Simulation summary

Crystal; Symmetry; System; Theory; Remark; Result
an adlayer of C2H5 on Al-terminated Al3Ta(110); -; 1.4 nm² cell; r2SCAN+rVV10//rev-vdW-DF2; not checked against measurements; "average formation energy per adsorbate with respect to CH4 and H2 gases, 0.7 adsorbates/nm² 1.18 eV; average formation energy per adsorbate with respect to CH4 and H2 gases, 2.2 adsorbates/nm² 1.21 eV; average formation energy per adsorbate with respect to CH4 and H2 gases, 2.9 adsorbates/nm² 1.22 eV; average formation energy per adsorbate with respect to CH4 and H2 gases, 4.3 adsorbates/nm² 1.26 eV; average formation energy per adsorbate with respect to CH4 and H2 gases, 5.0 adsorbates/nm² 1.30 eV; average formation energy per adsorbate with respect to CH4 and H2 gases, 5.7 adsorbates/nm² 1.36 eV"
amorphous mixed oxide of indium, gallium and zinc in the atomic proportions 2:1:1; -; "O atom (bonded to 1 In, 1 Ga and 1 Zn; 3.97 Å from the defect) at interstitial H (charge +1; as a hydroxyl; nearest metals Zn at 2.2 Å, Ga at 2.4 Å, Zn at 2.4 Å, In at 2.6 Å and In at 2.8 Å)"; DFT-r2SCAN; "not checked against measurements; a learned potential made the glass; without the cell's charged background, about 0.2 eV higher per unit of positive charge; with the core hole its sign may differ"; "initial-state O 1s core-level shift (CLS) from the mean O binding energy in the defect-free film -0.26 eV; initial-state chemical shift of the O 1s XPS binding energy from the same atom's defect-free value 0.27 eV"
gaseous OPh⁻; -; anion of: phenoxyl radical; ωB97M-V//ωB97X-D3(BJ); -; spin multiplicity of the ground state 1
otherwise H-covered Si(001)-2×1; -; "reaction SiH2CH3* + H* → SiH2* + CH4(g) (elimination from an adsorbed fragment; the group's CH3 leaves with the other site's H) at neighbouring atoms of two dimers in one row (Ge-SiH2CH3 and Ge-H), 2.36 nm² cell"; r2SCAN+rVV10; not checked against measurements; ΔEr at the best site identified, products at infinite separation 0.83 eV
cubic indium phosphide; F-43m; Cl_i; r2SCAN+rVV10 with HSE06 band edges; a lower state may be missing; "max. stable charge state q 1 e; minimum stable charge q_min -1 e"
(31-40)-oriented 180° domain wall in InN with the wurtzite structure; -; at -4% biaxial strain transverse to the polar axis, IDB* domain wall, kink-to-kink distance 3½ cells, step carried by the kinks already present; r2SCAN+rVV10; "this method missed its lab check; one structure has almost no gap"; wall-normal expansion 7 pm
α-Ti; P63/mmc; Ni on Ti's site; RPBE; the same calculation in PBEsol missed its lab check; "trace of the relaxation volume tensor -8.1 Å³; slope of the defect formation energy versus biaxial strain in the (001) plane (tensile positive) 57 meV/%; slope of defect formation energy vs. axial tensile strain, uniaxial stress in the [100] direction 17 meV/%"
diamond cubic Si; Fd-3m; C on Si's site next to interstitial Cu, net spin 0 μB at charge +1 and 1 μB at charge 0; DFT-r2SCAN; "one charge is never the lowest (negative U); the pair isn't bound at some charges; such values missed their lab check"; "luminescence band width at 0 K for capture of an electron by the defect with charge +1 0.06 eV; PL FWHM (0 K, hole capture, initial charge 0) 0.07 eV"
amorphous SiO2; -; reaction Si-O + H2O → Si-OH + H-O of one molecule with one Si-O bond, at one 1.63 Å bond picked as typical, with the attacked Si bonded to 4 O, and the leaving O to 2 Si at an angle of 142° to the bond; PBE0-D3(BJ) on r2SCAN+rVV10 geometries; "not checked against measurements; a learned potential made the glass"; encounter complex energy relative to the infinitely separated molecule and glass -0.38 eV
bilayer of MoSSe (S-Mo-Se from the bottom) on WSe2 midway between AbA BaB and AbA CbC stacking; -; stacking sequence read from the bottom up, capital letters denote anions, lattice-matched by strain; RPA@PBEsol on r2SCAN+rVV10 geometries; "not checked against measurements; sensitive to the layer spacing, which this method didn't relax"; E − E(AbA BaB) 22.31 meV per unit cell
gaseous MnCp(CO)2(CNMe); -; CNMe: methyl isocyanide; PBE0-D3(BJ); -; "shortest center-to-ligand Mn-C distance 1.767 Å; longest manganese-carbon distance from centre to ligand 2.139 Å; IAO partial charge of the central Mn atom 0.57 e; atoms-in-molecules (AIM) charge of the central Mn atom 0.95 e"
aqueous equilibrium [Al(H2O)6]³⁺ + C2H4O7P2⁴⁻ ⇌ [Al(C2H5O7P2)(OH)(H2O)3]⁻ + 2 H2O; -; ligand, in any protonation state: 1-hydroxyethane-1,1-diphosphonate; ωB97M-V/C-PCM//B3LYP-D4 with no outer waters; the same calculation in ωB97M-V/SMD missed its lab check; decadic logarithm of the complexation constant at 25 °C 77.0
Si2H6 adsorbed on Si-terminated IrSi(011) (axes b < a < c); -; -; optB88-vdW//rev-vdW-DF2; "the same calculation in rev-vdW-DF2 missed its lab check on binding energies; some starts fell apart, so it may be short-lived"; "ΔG_ads (harmonic approximation, 200 °C, 10 Pa) 0.64 eV; ΔG_ads (harmonic approximation, 300 °C, 10 Pa) 0.87 eV; ΔG_ads (harmonic approximation, 400 °C, 10 Pa) 1.09 eV"
M-phase (P21/c) HfO2 (010) film with 2 layers of metal ions and vacuum on both sides; -; clean slab; one-shot HSE06 on r2SCAN+rVV10 orbitals and geometries; "not checked against measurements; it may have no barrier to the lower form; only metastable; the k-mesh can miss a band edge"; mean electron affinity χ of the two faces, referenced to the bulk conduction band minimum 2.38 eV
a single Ru adatom on Cu(111) with In in a quarter of its top layer; -; -; DFT-PBEsol; "the same calculation in r2SCAN+rVV10 missed its lab check on metal adatoms; functionals disagree on its spin; the added element's arrangement is assumed"; energy of adsorption from the free atom (negative for stable adsorption) -4.936 eV
the gas-phase dissociative electron attachment e⁻ + SnH3(vinyl) → SnH2(vinyl)⁻ + H; -; -; B2GP-PLYP-D3(BJ)//ωB97X-D3(BJ); not checked against measurements; thermochemical onset at 0 K 1.27 eV
bare Ge(100), with buckled dimers (p(2×2)); -; reaction MoO2Cl2 → MoO2Cl* + Cl* (dissociative adsorption), 1.28 nm² cell; r2SCAN+rVV10; this method missed its lab check on barriers; "activation energy with respect to the adsorbed reactant 0.15 eV; apparent barrier referenced to separated reactants -1.38 eV; activation energy of the reverse reaction 0.52 eV"
cubic boron arsenide; F-43m; perfect dislocation of 60° character, Burgers vector 1/2⟨110⟩, line along ⟨110⟩, glide plane (111), core structure: glide set, with a 5/7 ring and a single period, dipole array with cores 17 Å apart; DFT-r2SCAN; "the same calculation in HSE06 missed its lab check; the cell has little or no gap, so it may not be converged; bands overlap or are partly filled"; "topmost filled level over both cores, measured from the top of the bulk valence band, at a bulk gap of 1.4 eV 0.47 eV; E_LUMO − E_VBM(bulk), lowest over both cores (bulk Eg = 1.4 eV) 0.56 eV"
SiCl4 on clean Rh(111); -; coverage 1.01 per nm², reacted: split into SiCl3 (on Rh) and Cl (on Rh), 1 Si-Cl bond opened; vdW-DF2; "the same calculation in r2SCAN+rVV10 missed its lab check; other products may be lower"; reactive adsorption energy from the gas (negative if exothermic) -1.57 eV
amorphous mixed oxide of indium, gallium and zinc in the atomic proportions 5:1:3; -; "O atom (neighbours Ga at 1.86 Å (which has 4 O), Zn at 1.98 Å (4 O), In at 2.19 Å (6 O), In at 2.21 Å (5 O); 3.99 Å from the defect) at an O vacancy (charge 0; the missing O was bonded to 3 In and 1 Zn; nearest metals In at 1.7 Å, In at 1.9 Å, Zn at 2.2 Å, In at 2.7 Å and In at 3.5 Å)"; DFT-r2SCAN; "such values missed their lab check; a learned potential made the glass"; "¹⁷O NMR quadrupolar coupling parameter C_Q -3.14 MHz; quadrupolar asymmetry 0.32"
F-atom loss on electron ionization of gaseous MoO2FCl (products: MoO2Cl⁺ + F + 2 e⁻); -; -; ωB97M-V//ωB97X-D3(BJ); not checked against measurements; thermochemical onset at 0 K 14.91 eV
β-Si3N4(0001) passivated by 6.0 NH2 and 6.0 NH per nm²; -; "etch step (*N)SiF3 + PF5(g) → *N(PF4) + SiF4(g) (PF5 breaking the last Si-N back bond; once the site has reacted with 2 HF; the site also has a dative bond), cell area 1.50 nm²"; HSE06-D3(BJ)//r2SCAN+rVV10; "r2SCAN+rVV10 missed its lab check on barriers; a higher saddle may lie on the way; other bonds change too; the reference surface relaxed to a lower form"; "reaction barrier with respect to the adsorbed reactant 1.71 eV; energy of the TS referenced to the separated reactants 1.44 eV; overall activation barrier including product desorption (maximum energy increase from any state to a subsequent one) 1.71 eV"
aqueous cleavage of the Si-Sb bond of SiH2(OH)-SbH2 (a cluster model of antimony-doped silicon) by OH⁻; -; 1 M etchant, 3 more waters treated explicitly, direct channel with no intermediate adduct, distinct from the lowest-lying path found; ωB97M-V/C-PCM//B3LYP-D4; this method missed its lab check; effective activation Gibbs energy at 25 °C (maximum rise above the lowest preceding minimum, reactants included) 54.6 kJ mol⁻¹
amorphous mixed oxide of indium, gallium and zinc in the atomic proportions 2:1:2; -; Zn atom (bonded to 4 O at 1.91 to 2.10 Å), defect-free quenched configuration #3; DFT-r2SCAN; "such values missed their lab check; a learned potential made the glass"; "C_Q(⁶⁷Zn) 25.1 MHz; quadrupolar asymmetry 0.73"
Ga-Zn-O in the amorphous phase (Ga:Zn at. ratio 1:2); -; "O atom (bonded to 1 Ga and 3 Zn; 3.01 Å from the defect) at interstitial H (charge -1; as a hydroxyl; nearest metals Zn at 2.5 Å, Zn at 2.7 Å, Zn at 2.8 Å, Ga at 2.9 Å and Ga at 3.0 Å)"; HSE06 on r2SCAN geometries; "such values missed their lab check; a learned potential made the glass; it may ionize in a larger cell; metals trap two of the electrons, and in HSE06 such forms are almost never as stable as charge +1"; ¹⁷O NMR quadrupolar coupling parameter C_Q -1.69 MHz
AlMe3 adsorbed on bare Pt(111); -; coverage 0.94 per nm², intact; rev-vdW-DF2; at best metastable, as a reacted form is lower in r2SCAN+rVV10; minimum C-Pt distance between adsorbate C and surface Pt 2.10 Å
TiN(111)/orthorhombic Hf0.5Zr0.5O2/TiN(111) stack with 5.6 additional O atoms per nm²; -; "N atom (bonded to 6 Ti at 2.08 to 2.15 Å; 3.0 Å from the defect's centre; 1.1 Å into the electrode from the electrode's outer plane that the polarization points away from) at an O vacancy (1.3 Å outside the electrode's outer plane that the polarization points away from) in a stack"; r2SCAN ΔSCF; "atoms' shifts narrowly missed their lab check; one small model of the interface; the oxide has a head-to-head domain wall"; "N 1s binding energy relative to the Fermi level, calibrated to one measured line 397.47 eV; EB(N 1s) − mean EB(N 1s, defect-free electrode interior) 0.50 eV"
orthorhombic nickel monosilicide; Pnma; vacancy-mediated cobalt diffusion, replacing nickel, paired with a nickel vacancy, b the shortest and c the longest axis; DFT-r2SCAN; not checked against measurements; binding energy of the solute–vacancy pair (positive values mean binding) 0.05 eV
InGaZnO4 in a low-density amorphous state at 5.53 g/cm³; -; "Zn atom (bonded to 4 O; 2.86 Å from the defect) at interstitial H (charge -1; as H on metal; nearest metals Zn at 1.6 Å, Zn at 1.7 Å, Zn at 2.5 Å, Zn at 2.9 Å and Zn at 3.1 Å)"; DFT-r2SCAN; "not checked against measurements; a learned potential made the glass; usually not the lowest form at this charge; includes a lasting rearrangement of the glass; without the cell's charged background, about 0.2 eV higher per unit of positive charge; with the core hole its sign may differ"; "initial-state Zn 1s core-level shift (CLS) from the mean Zn binding energy in the defect-free film -0.19 eV; initial-state chemical shift of the Zn 1s XPS binding energy from the same atom's defect-free value -0.41 eV"
amorphous In-Ga-Zn oxide (In:Ga:Zn = 4:2:3); -; "H atom (neighbours In at 1.87 Å (which has 5 O), In at 2.08 Å (4 O), Zn at 2.17 Å (4 O); nearest O at 2.56 and 2.69 Å) at an O vacancy holding two H (charge 0; as two H on metals; the missing O was bonded to 3 In; nearest metals In at 1.9 Å, In at 2.2 Å, In at 2.3 Å, Zn at 2.9 Å and Zn at 3.2 Å)"; HSE06 on r2SCAN geometries; "such values missed their lab check, which had only other elements; a learned potential made the glass"; "²H NMR quadrupolar coupling parameter C_Q 0.044 MHz; quadrupolar asymmetry 0.66"
M-phase (P21/c) ZrO2 (111) film with 5 layers of metal ions and vacuum on both sides; -; HCl coverage of 3 per 49 Å² on each side; r2SCAN+rVV10; "not checked against measurements; sensitive to the arrangement of H; the k-mesh can miss a band edge"; "IP (average of both sides) 7.77 eV; electron affinity averaged over both surfaces 4.00 eV; theoretical band-gap energy (counting any surface states) 3.78 eV"
4H-silicon carbide; -; Zr_Si, 4H polytype, charge 0, on the Si site with 4 C at 1.88 to 1.89 Å, atom: C with 3 Si at 1.84 to 1.85 Å and 1 Zr at 2.11 Å, 2.1 Å from the defect; DFT-r2SCAN; -; "ground-state Bader charge of C -2.57 e; shift in the QTAIM atomic charge of C from its value in the defect-free crystal 0.16 e"